Computed values

Task: estimate the PBEsol result for As$_{2}$MgS$_{6}$ (C2/m).
Answer: E$_{form}$ -0.19 eV/atom

Task: estimate the r2SCAN result for ordered In$_{1.5}$Al$_{0.5}$Se$_{3}$ (R3) (+0.75% (0001) biaxial strain).
Answer: cell volume per atom 24.6 Å³/atom

Q: What does r2SCAN give for Lu$_{2}$N (I4$_{1}$/amd)?
A: The density is 10.82 g/cm3, the ⟨d$_{NN}$⟩ is 2.349 angstrom, the a-axis length is 4.685 angstrom, the length of lattice vector c is 10.18 angstrom and the mean distance d$_{avg}$ of the 3 nearest atoms from the Lu site is 2.357 angstrom.

Q: What does r2SCAN give for Au$_{8}$F$_{6}$Se (R-3)?
A: The E$_{form}$ is -0.52 eV/atom.

Task: estimate the PET-MAD-S 1.6 (machine-learned potential) result for In$_{3}$Zr (I4/mmm) (+2.4% (001) biaxial strain) (remark: without LO-TO splitting).
Answer: maximum zone-center phonon frequency (no LO-TO splitting) 166 1/cm

Q: What does HSE06+D3(BJ) give for Hf$_{3}$SSe$_{5}$ (P3m1) (at 2 gigapascals)?
A: The calculated minimum vertical band gap is 1.991 eV.

Task: estimate the PBEsol result for BaPtZnIn (R3m).
Answer: calculated energy gap 0.00 eV

Q: What does PBE0 give for SnSi3 (P-4m2)?
A: The calculated energy gap is 1.44 eV.